DFT results

We ran r2SCAN meta-GGA on Al3B5N8 [No. 8] (uniaxial [100] strain of -1%) and found that its unit cell dimension a is 9.578 angstrom, its unit cell dimension b is 5.526 angstrom, its lattice parameter c is 4.825 angstrom, its crystallographic density D_x is 3.422 g/cm^3, its average nearest-neighbor distance ⟨d_NN⟩ is 1.636 angstrom and its distance from boron to the closest atom in its first coordination shell is 1.574 angstrom.